Compound & Symmetry & System & Method & Remark & Result \\
\hline
gas-phase ion-pair formation e⁻ + Ru(allyl)2 → Ru(allyl)⁺ + allyl⁻ + e⁻ & - & - & PBE0-D3(BJ)//ωB97X-D3(BJ) & not checked against measurements; a ground state's spin is unsure & thermochemical threshold at 0 K 9.15 eV \\
H-occupied O vacancy in amorphous In-Zn oxide with In:Zn = 1:2 & - & mean of the values at the individual sites & HSE06 hybrid DFT & a learned potential made the glass; not checked against measurements; leaves out levels buried in the valence band, so may be too shallow; some of its traps are shallow in r2SCAN, and may ionise in a larger cell & position of the filled Kohn-Sham defect state relative to the CBM, q = -1 -0.35 eV \\
gas-phase dissociation i-C3F7I → i-C3F7 + I & - & parent molecule: heptafluoro-2-iodopropane & r2SCAN-D4//ωB97X-D3(BJ) & not checked against measurements & bond dissociation energy (BDE) at 0 K 1.98 eV \\
perovskite SrHfO₃ with 1 Sc and 1 Nb both substituting for Hf per 8 formula units & - & lowest arrangement found, stress-free, space group P-1, pseudocubic axes a ≤ b ≤ c, single domain at 0 K and fixed strain & DFT (PBEsol) & the same calculation in r2SCAN+rVV10 missed its lab check & average static permittivity ⟨ε_s⟩ 35.8; static ε_r (E ∥ a) 33.5; static κ along the b axis 37.3; c-axis static dielectric constant 36.6 \\
hexagonal SnCuLa & P6₃/mmc, No. 194 & geometry optimized at the r²SCAN level & LAK & - & ρ₀λ product along a (constant mean free path approximation) 47.1 ×10⁻¹⁶ Ω m²; ρ₀λ product along c (constant mean free path approximation) 109 ×10⁻¹⁶ Ω m²; ρλ product (constant mean free path, from the direction-averaged conductivity) 58.2 ×10⁻¹⁶ Ω m² \\
gas-phase reaction Hf(MeCp)2(CH3)2 + Si(NH2)4 → Hf(NHSi(NH2)3)(MeCp)2(CH3) + CH4 & - & second reactant: a molecular model of an amino group; surface modeled: silicon nitride & transition-state theory with Eckart tunneling on PBE0-D3(BJ)//ωB97X-D3(BJ) & not checked against measurements & log10(k_∞/cm³ molecule⁻¹ s⁻¹) at 100 °C -24.0; log10(k_∞/cm³ molecule⁻¹ s⁻¹) at 200 °C -22.6; log10(k_∞/cm³ molecule⁻¹ s⁻¹) at 300 °C -21.6; log10(k_∞/cm³ molecule⁻¹ s⁻¹) at 400 °C -20.9 \\
TiSi(210) surface reaction SiBr₂I* → SiBrI* + Br* (Si-terminated slab, cell edges b < c < a) & - & - & harmonic transition-state theory on RPBE//rev-vdW-DF2 & the saddle is mainly another motion than the bond's breaking & log10 k_f(200 °C) in s⁻¹ 11.4; log10 k_f(300 °C) in s⁻¹ 11.6; log10 k_f(400 °C) in s⁻¹ 11.7; lg(k_rev/s⁻¹) at 300 °C, site-normalised, unit coverages 9.7 \\
non-crystalline Ga-Zn oxide of metal composition Ga:Zn = 1:1 & - & Ga atom (neighbours O at 1.85, 1.87, 1.96 and 2.24 Å; nearest metal Ga at 2.89 Å; 1.81 Å from the defect) with the most spin in its sphere at an O vacancy (charge +1; the missing O was bonded to 2 Ga and 1 Zn; nearest metals Ga at 1.8 Å, Ga at 1.9 Å, Zn at 2.6 Å, Ga at 3.5 Å and Ga at 3.8 Å) & HSE06 on r2SCAN geometries & not checked against measurements; a learned potential made the glass; this method's Ga and In couplings were 30 to 70% too small in two measured radicals; the isotropic part lacks core polarization; this form is never the stable one in HSE06 & isotropic hyperfine coupling a_iso of gallium-69 1241 MHz; smallest-magnitude principal component of the ⁶⁹Ga HFC tensor 1185 MHz; ⁶⁹Ga hyperfine coupling A_yy (intermediate-magnitude principal value) 1186 MHz; ⁶⁹Ga hyperfine tensor eigenvalue of greatest magnitude 1352 MHz \\
unimolecular decomposition of MnO₂F(g) to MnO₂(g) and F(g) & - & - & r2SCAN-D4//ωB97X-D3(BJ) & not checked against measurements; a ground state's spin is unsure & bond dissociation energy (BDE) at 0 K 4.68 eV \\
InGaZnO4 (R3m) with Si on 6.25% of the Ga sites (7.7×10²⁰ cm⁻³) & - & crystal with Ga and Zn in separate layers, periodic array of neutral dopants, at the undoped r2SCAN lattice, site symmetry 3m & r2SCAN meta-GGA & not checked against measurements & average bond length around Si 1.755 Å; shortest nearest-neighbour bond length at the silicon atom 1.713 Å; longest bond distance from Si to its first coordination shell 1.835 Å; displacement of the Si atom from its ideal lattice site 0.03 Å; average bond length of the replaced host atom before doping 1.932 Å \\
m-HfO₂ & - & Fe_Hf defect, charge 0, spin 2, about C1 symmetry, nucleus: O with 3 Hf at 2.09 to 2.19 Å and 1 Fe at 2.26 Å, 2.26 Å from the atom with the most spin & HSE06 hybrid DFT & the ground state is unsure & isotropic hyperfine parameter a for ¹⁷O -10.7 MHz; A_dip(¹⁷O) (A∥ = A_iso + 2A_dip) -3.04 MHz; quadrupolar coupling constant χ of oxygen-17 -1.26 MHz; EFG asymmetry (V_xx − V_yy)/V_zz 0.26; spin-up minus spin-down electron count in the atom's Voronoi cell 0.061 electrons; l = 0 projected spin population in the atom's PAW sphere 0.005 electrons \\
bare C54-TiSi2(001) & - & surface Si atom (bonded to 2 Si and 4 Ti, and to Si of the adsorbate; 0.1 Å below the adsorbate-free surface's top heavy atom) beside reacted trisilylamine (split into H8NSi3 (on Si and Ti) and H (on Si and Ti)), coverage 0.64 per nm² & RPBE ΔSCF on r2SCAN+rVV10 geometries & its lab check passed, but had no case like this; the thin slab distorts; the surface is metastable, as it has a lower form; other products may be lower & binding energy E_b of the silicon 2p3/2 level with respect to the Fermi energy after calibration to one experimental line 99.22 eV; silicon 2p3/2 core-electron binding energy shift (ΔCEBE) from the same level in the substrate 0.14 eV \\
gas-phase dissociative electron attachment e⁻ + AuMe(PH3) → Au(PH3)⁻ + CH3 & - & - & r2SCAN-D4//ωB97X-D3(BJ) & not checked against measurements & thermochemical threshold at 0 K 1.64 eV \\
amorphous Si₄₀C₄₄H₆₀ (SiC:H, [H] = 42 at.%) & - & one N2 molecule & transition-state theory on rev-vdW-DF2 on r2SCAN+rVV10 geometries & not checked against measurements; the glass is a bond-switching model; uncertain by an order of magnitude or more; a real film may be far more permeable; in some cells the top is approximate, as no saddle converged & decadic logarithm of the gas permeability coefficient in mol/(m s Pa), low-concentration limit, 25 °C, median of 5 model cells -50.0; decadic logarithm of the gas permeability coefficient in mol/(m s Pa), low-concentration limit, 200 °C, median of 5 model cells -37.2; decadic logarithm of the gas permeability coefficient in mol/(m s Pa), low-concentration limit, 400 °C, median of 5 model cells -30.6 \\
low-density non-crystalline InGaZnO₄ (mass density 4.75 g/cm³) & - & Ga atom (bonded to 4 O at 1.78 to 1.89 Å), quenched, defect-free, sample ID 6 & HSE06 on r2SCAN geometries & such values missed their lab check; a learned potential made the glass & ⁷¹Ga quadrupole coupling C_Q (eQV_zz/h) -19.5 MHz \\
GaN & - & Ge_Ga defect, defects of charge +1 at 1×10²⁰ cm⁻³, no scattering by free electrons or holes, mean over crystal directions & PBEsol (partly with r2SCAN force constants) + T-matrix and Boltzmann transport & the same calculation in r2SCAN missed its lab check on dopants that give free carriers; the defect's scattering is probably a little low & LTC at 300 K with the defect modelled solely by changes in interatomic force constants 198 W m⁻¹ K⁻¹ \\
cassiterite (SnO₂) & - & migration of the Co interstitial, path: the lowest for long-range travel along one line, charge +2 & r2SCAN meta-GGA & the supercell may bias an open shell's anisotropy; not checked against measurements & activation energy for migration under hydrostatic strain, volume change -1.5% 0.247 eV; activation energy for migration under hydrostatic strain, volume change +1.5% 0.186 eV; activation energy for migration under -2% biaxial strain in the (001) plane 0.251 eV; activation energy for migration under +2% biaxial strain in the (001) plane 0.184 eV; E_m under [100] uniaxial stress at -1% strain (most favourable orientation) 0.270 eV; E_m under [100] uniaxial stress at +1% strain (most favourable orientation) 0.263 eV \\
(111)-oriented silicon in which every top surface atom carries one H atom & - & etch step (*Si)3SiH + CF3(g) → (*Si)3Si• + CHF3(g) (CF3• taking H), 1.15 nm² surface cell & HSE06-D3(BJ)//r2SCAN+rVV10 with a CCSD(T) cluster correction & not checked against measurements & E_ads of the reactant (negative if bound) -0.14 eV; ΔE_rxn with reactants and products at infinite separation -1.29 eV; ΔE_rxn from isolated reactants to adsorbed products (before desorption) -1.43 eV; desorption energy E_des of the volatile product 0.13 eV \\
B-substituted wurtzite AlN (16.7% cation-site substitution) & - & stress-free, Al₄₀B₈N₄₈ SQS supercell, one configuration & r2SCAN meta-GGA & the same calculation in HSE06 missed its lab check & theoretical bandgap (counting any defect levels) 5.00 eV \\
electron-impact fragmentation of MoFCl₃ gas into the cation MoCl₃⁺ and the atomic anion F⁻ & - & - & B2GP-PLYP-D3(BJ)//ωB97X-D3(BJ) & not checked against measurements & thermochemical threshold at 0 K 10.16 eV \\
orthorhombic PdSi & Pnma, No. 62 & Nᵢ defect & RPBE + defect scattering theory & not checked against measurements & average residual resistivity per at.% over crystal directions, dilute limit 29.1 μΩ cm per at.% \\
gas-phase dissociative electron attachment e⁻ + MoMe(CO)3 → Mo(CO)3 + CH3⁻ & - & - & CCSD(T)//ωB97X-D3(BJ) & not checked against measurements & thermochemical threshold at 0 K 1.54 eV \\
the gas-phase dissociation AlMe2(OH2) → AlMe2 + H2O & - & - & B2GP-PLYP-D3(BJ)//ωB97X-D3(BJ) & not checked against measurements & bond dissociation energy (BDE) at 0 K 0.49 eV \\
non-crystalline Ga-Zn oxide of metal composition Ga:Zn = 2:1 & - & O atom (bonded to 2 Ga and 2 Zn; 2.60 Å from the defect) at an O vacancy holding one H (charge +1; as H on metal; the missing O was bonded to 3 Ga; nearest metals Ga at 1.9 Å, Ga at 2.4 Å, Ga at 2.6 Å, Ga at 3.0 Å and Zn at 3.3 Å) & HSE06 on r2SCAN geometries & such values missed their lab check; a learned potential made the glass; includes a lasting rearrangement of the glass & electric quadrupole coupling constant C_Q of the O-17 nucleus 3.34 MHz \\
gas-phase dissociation Si(NMe2)3(OH)⁺ → Si(NMe2)2(OH)⁺ + NMe2 & - & - & ωB97M-V//ωB97X-D3(BJ) & not checked against measurements & D(0 K) 2.31 eV \\
gaseous [LiMe]2 & - & - & PBE0-D3(BJ) & - & molecular dipole 0.05 D; highest occupied molecular orbital (HOMO) energy -5.56 eV; theoretical E_gap (HOMO-LUMO) 5.01 eV; ZPE correction to the electronic energy 180.0 kJ mol⁻¹; S° at T = 298 K 324 J/(mol K); ω of the strongest IR band (harmonic) 489 cm-1 \\
hexagonal Rh₃Nb & P6₃/mmc, No. 194 & geometry optimized at the r²SCAN level & LAK & - & ρ₀λ product along a (constant mean free path approximation) 9.84 ×10⁻¹⁶ Ω m²; ρ₀λ product along c (constant mean free path approximation) 8.06 ×10⁻¹⁶ Ω m²; ρλ product (constant mean free path, from the direction-averaged conductivity) 9.17 ×10⁻¹⁶ Ω m² \\
orthorhombic RuLuB₂ & Pnma, No. 62 & r2SCAN-optimized geometry with lattice parameters b < a < c & LAK + Boltzmann transport with a constant relaxation time & the same calculation in r2SCAN missed its lab check on Hall coefficients for a constant mean free path & 295 K ordinary Hall coeff. (low field, B along a, − for electrons, + for holes) 2.83 ×10⁻¹⁰ m³/C; ordinary Hall effect (OHE) coefficient in a weak b-axis magnetic field at 295 K (negative for electrons) 4.62 ×10⁻¹⁰ m³/C; low-field ordinary R_H (295 K, H ∥ c) 5.06 ×10⁻¹⁰ m³/C; direction-averaged ordinary low-field Hall coefficient R_H at 295 K (negative for electrons) 4.17 ×10⁻¹⁰ m³/C \\
hydroxylated α-Al₂O₃(0001) with a bridging OH density of 15.3 nm⁻² & - & band of the antisymmetric deformation of CH3 bonded to Si (6 modes per cell) at the reacting site after the step O-H* + SiMe3(NMe2) → O-SiMe3* + HNMe2, cell area 1.4 nm² & r2SCAN+rVV10 & such values missed their lab check in r2SCAN+rVV10; the product may have lower forms & lowest harmonic frequency in the band 1437 cm-1; max. harmonic freq. in the band 1485 cm-1 \\
methylated amorphous SiO₂ with 2.8 × 10¹⁴ Si-CH₃/cm² and 1.4 × 10¹⁴ OH/cm² (SiOCH model) & - & Hf(NO3)4 adsorbed, 1.45 nm² supercell & HSE06-D3(BJ)//r2SCAN+rVV10 & not checked against measurements; one patch of a glass that a learned potential made; the slab may have a lower form & energy of molecular adsorption, with negative values meaning bound -0.98 eV \\
the gas-phase reaction GaH2(CF3) → GaH(CF3) + H & - & - & a collision-limit estimate on CCSD(T)//PBE0-D3(BJ) & not checked against measurements & log10 of the upper-bound first-order rate constant (s⁻¹) in the high-pressure limit at 200 °C -21.1; log10 of the upper-bound first-order rate constant (s⁻¹) in the high-pressure limit at 300 °C -14.5; log10 of the upper-bound first-order rate constant (s⁻¹) in the high-pressure limit at 400 °C -9.8 \\
antipolar o-HfO₂ (Pbca) containing 6.25% La and 6.25% Al on a cation basis plus compensating V_O on 3.12% of the O sublattice & - & stress-free, Hf₂₈La₂Al₂O₆₂ SQS supercell, one configuration & r2SCAN+rVV10 & - & effective coordination of La atoms 6.8; mean bond length around La 2.411 Å; effective coordination of Hf atoms 6.5; mean bond length around Hf 2.124 Å; effective coordination of Al atoms 5.3; mean bond length around Al 1.932 Å \\